Simulation summary

Within PBEsol at r2SCAN's lattice, a complex of C replacing Al and Ca replacing Al in α-aluminium oxide (charge -2, C1 symmetry) is found to have a bond length C-O (the shortest at the defect) of 1.315 Å.